According to r2SCAN, ordered Zn0.25Hg0.75Se (Amm2, orthorhombic) has a minimum optical phonon frequency ω_min at the Γ point (imaginary modes negative) of 11.16 cm^-1.

At the r2SCAN level, Sc2SbTe (R-3m) shows a minimum optical phonon frequency ω_min at the Γ point (imaginary modes negative) of 114.1 cm^-1, a phonon-induced electrical resistivity parallel to the basal plane at room temperature of 23.69 μΩ-cm, a phonon-limited resistivity along the c axis at room temperature of 27.57 μΩ-cm, a λep of 0.278 and an electron mean free path (EMFP) at room temperature of 7.057 nm.

At the PET-OMat-S (machine-learned potential) level, MgCu2GeTe3Se (Cm) shows a minimum optical phonon frequency ω_min at the Γ point (imaginary modes negative) of 46.04 cm^-1.

According to PET-OMat-S (machine-learned potential), ordered InAs0.25P0.75 (Pm-3m, cubic) (uniaxial [110] strain of -1%) has a minimum optical phonon frequency ω_min at the Γ point (imaginary modes negative) of 27.15 cm^-1.

According to MACE-MPA-0 (machine-learned potential), CdSb2 (I4122) has a minimum optical phonon frequency ω_min at the Γ point (imaginary modes negative) of 30.42 cm^-1.

According to r2SCAN, AgK2SbO4 (I-4, tetragonal) has a minimum optical phonon frequency ω_min at the Γ point (imaginary modes negative) of -30.94 cm^-1.

According to PET-OMAD-S (machine-learned potential), InGa2NAs2 (Imm2) has a minimum optical phonon frequency ω_min at the Γ point (imaginary modes negative) of 55.09 cm^-1.

At the r2SCAN level, Co4NbSc (F-43m, cubic) (+1% biaxial strain parallel to (110)) shows a minimum optical phonon frequency ω_min at the Γ point (imaginary modes negative) of 81.25 cm^-1.